{"formula": "H-terminated Si(100)-(2×1), one H per dimer atom", "case": "etch step (*Si)2(*SiH)Si(OH) + H2O(g) + H2O(g) → (*Si)2Si(OH)2 + *SiH2 + H2O(g) (H2O breaking the Si-Si dimer bond, with a second H2O as the proton's relay), 1.18 nm² cell", "xc": "ωB97M-V//r2SCAN+rVV10 with a CCSD(T) cluster correction", "remark": "r2SCAN+rVV10 missed its lab check on barriers", "activation barrier (from the adsorbed state) [eV]": 1.46, "transition-state energy (relative to the separated reactants) [eV]": 0.66, "reverse barrier (from the adsorbed products) [eV]": 2.00}